[r2SCAN] Co2PdNi5 (space group R3m), (11-20)-oriented surface, slab thickness = 5.0 Å: γ_surf = 2.19 J/m²
[rVV10] TiMn2S6 (space group C2/m) (remark: without LO-TO splitting): ω_max(Γ) = 347 1/cm
[HSE12s] CrSeI (space group P21/m), sheet, 2 layers: calculated energy gap = 1.54 eV
[HISS] ZrCuGa (space group Pnma), (100)-oriented surface, slab thickness = 9.7 Å: mean density of states in a window of roughly ±0.2 eV centred on EF = 0.605 states/eV per atom
[r2SCAN] V3Fe2 (space group P4/mmm), (110)-oriented surface, slab thickness = 8.1 Å (remark: doubtful): mean density of states in a window of roughly ±0.2 eV centred on EF = 0.885 states/eV per atom, spin polarization P close to the Fermi level = -11.64 %, largest atomic spin magnetic moment = 2.652 Bohr magnetons
[r2SCAN] CaY2GaO (space group P4/mmm): bulk modulus B0 = 80 GPa
[PBEsol] Cd2HgSe3 (space group Cm), neutral point defect Se_i, periodic cell with 30 atoms (remark: doubtful: it relaxed to a cell whose proportions differ from the given one's by over 8%): calculated HOMO-LUMO energy gap ΔEHL = 0.057 eV
[WC] HfTiTe4 (space group Imma), (110)-oriented surface, slab thickness = 5.5 Å: VBM depth below vacuum = 5.01 eV
[vdW-DF3-opt2] Y3PdAl3Si2, (10-10) film, about 12 Å thick (on the ordered crystal's own axes): mean density of states in a window of roughly ±0.2 eV centred on EF = 0.316 states/eV per atom
[v2-sregTM] TiCo2Sn (space group P4/mmm), (110)-oriented surface, slab thickness = 8.7 Å (remark: doubtful): net spin moment = 0.27 μB per atom
[HSE06] W3Mo2S10, neutral point defect V_S (site 4 of 5) in a sheet, periodic cell with 30 atoms: calculated largest energy gap near the Fermi level = 1.534 eV, calculated HOMO-LUMO energy gap ΔEHL = 1.534 eV
[PBEsol] Ca2HfIr3 (space group P63/mmc): mean density of states in a window of roughly ±0.4 eV centred on EF = 0.649 states/eV per atom
[vdW-DF-cx] RuPd3Si3Ge (space group Pm): volume = 14.8 A^3/atom
[PET-OMAD-S (machine-learned potential)] Sc2PBi (space group R3m): volume = 21.8 A^3/atom
[HSE06] SrTcO3 (space group C2/m), (100)-oriented surface, slab thickness = 12.2 Å (remark: doubtful: it includes the strain energy of another functional's geometry): γ_surf = 0.44 J/m²
[LDA] NbRuNiAl (space group F-43m), (110)-oriented surface, slab thickness = 10.7 Å: work function = 4.62 eV
[SevenNet-0 (machine-learned potential)] LaPdZnGa2 (space group I-4m2), (100)-oriented surface, slab thickness = 6.5 Å: γ_surf = 0.86 J/m²
[r2SCAN+D3(BJ)] H2HgNCl (space group Pmma), neutral point defect H_i, 40-atom supercell, referenced to the pure elements (remark: doubtful: it includes the strain energy of another functional's geometry): E_f = 0.54 eV
[r2SCAN+SOC] Y8GeSe3S3 (space group R-3m), neutral point defect C_i, periodic cell with 30 atoms: mean density of states in a window of roughly ±0.4 eV centred on EF = 0.369 states/eV per atom
[r2SCAN+D3(BJ)] Cu2RhI6 (space group R-3): mean density of states in a window of roughly ±0.4 eV centred on EF = 0.844 states/eV per atom
[r2SCAN] RuCuCo2Al4 (space group I4/mmm), neutral Cu-on-Ru antisite, 32-atom cell, from the pure elements: E_f = 1.14 eV
[HSE06] CuSnBiTe3 (space group P21/m), (010)-oriented surface, slab thickness = 8.5 Å: calculated energy gap = 1.51 eV
[rev-vdW-DF2] Rh3Si (space group I4/mcm), (101) surface, 10.8 Å film (remark: doubtful: it includes the strain energy of another functional's geometry): γ_surf = 2.27 J/m²
[optB88-vdW] alpha-WB (space group I41/amd), (100) surface, 7.8 Å film: mean density of states in a window of roughly ±0.2 eV centred on EF = 0.593 states/eV per atom